Computed values

Calculations on the Hf-Ti-Mo compound HfTi2Mo2 (space group I4/mmm, tetragonal) with DFT-PBE yield a bulk modulus of 142 GPa.

Experiment gives MnF2 (P42/mnm) a band gap of 9.0 eV (rutile). Calculations on rutile-type manganous fluoride with DFT-PBE yield a calculated smallest direct gap of 2.30 eV.

With DFT-PBE, we obtain for F4 H3 O1 Y1 (space group Cc, monoclinic) a magnetic moment per atom of 0.00 μB per atom.

Calculations on the Li-Lu-In-Pb compound Li3LuIn2Pb2 (space group Pmmm, orthorhombic) with DFT-r2SCAN yield a mean atomic volume of 23.6 Å³/atom.